1. intermetallic MnCuZnAl (F-43m): r2SCAN atomic volume 13.6 Å^3/atom
2. thorium ruthenium phosphide (ThRuP) (P63/mmc): r2SCAN+rVV10 magnetization M 0.00 μB per atom
3. inverse trirutile Cr2WO6 (P42/mnm): r2SCAN+U largest local moment 2.40 μB, magnetisation μ0M 0.00 T, ferromagnetic stabilization energy relative to the lowest competing magnetic order -10 meV per magnetic atom [measured: ordered moment 2.14 μB (for Cr, 4.2 K)]
4. PrSbTe (P4/nmm): r2SCAN density ρ 7.02 g/cc, energy above the lowest-energy combination of other phases -94 meV per atom, DOS(EF) 0.15 per eV per atom